At the HSE06 ΔSCF on r2SCAN geometries level, the As_Ga–V_Ga complex in zincblende GaAs (space group No. 216) (charge -1, atom: As with 3 Ga at 2.40 to 2.42 Å, 2.2 Å from the defect) (remark: such values missed their lab check; one k-point can split like atoms by about 0.3 eV) shows an As 3d core-level binding energy shift from the defect-free crystal of -0.94 eV.